{"formula": "CdBe₄Te₅", "sg": "I4̄m2, tetragonal", "xc": "HSE06", "electron effective mass [m_0]": 0.37}
{"formula": "Sb₃AsSe₆", "sg": "P2₁/m, monoclinic", "case": "two-dimensional crystal, 1 layer", "xc": "rVV10", "cleavage energy [J m⁻²]": 0.64}
{"formula": "Y₈GeTe₃Se₃", "sg": "R3̄m, rhombohedral", "case": "I_{Te} center, 1 in 6", "xc": "optPBE-vdW", "remark": "doubtful: it includes the strain energy of another functional's geometry", "energy of substitution [eV]": 0.86}
{"formula": "HfTiRh6", "sg": "P4/mmm", "case": "neutral Rh-on-Ti antisite, 32-atom cell, from the pure elements", "xc": "PBEsol", "formation energy E_f [eV]": 2.72}